DFT results

r2SCAN+SOC gives a (110) slab of tetragonal La2AsTe (P4/mmm, No. 123) (12.5 Å thin film) (remark: doubtful) a density of states within about 0.2 eV of the Fermi level of 0.371 states/eV per atom.

MACE-MPA-0 (machine-learned potential) gives a neutral Au vacancy (5-fold site) in Ba2PdAu3Zn4 (P-4m2) (30-atom cell, from the pure elements) a formation energy of 1.51 eV.

r2SCAN+rVV10 gives a neutral fluorine-site vacancy (next to 1 Cr) in orthorhombic Na2NiCrF7 (Imma, No. 74) (44-atom cell, chemical potentials of the pure elements) (remark: not the ground state; doubtful: it includes the strain energy of another functional's geometry) a formation energy of 5.47 eV.

GGA-PBEsol gives Be2MgZn5S8 (Amm2) (remark: doubtful: it relaxed to a cell whose proportions differ from the given one's by over 8%) a hole mass (harmonic mean over directions) of 0.439 m_e and an energy of mixing from BeZn3S4 and BeMg3S4 in the I-42m structure of 2.038 meV/atom.